First-principles data

When Pt-site Au impurity at the edge dislocation (b = 1/2⟨110⟩) in cubic Pt (Fm3̄m, No. 225) (b = 1/2⟨110⟩, line direction ⟨112⟩, slip plane (111), defect spacing of 9.6 Å along the line) is calculated with DFT-PBEsol, the distance between Au and its closest neighboring atom in the bulk is 2.79 Å and the q_Löwdin(Au), bulk is 0.43 e.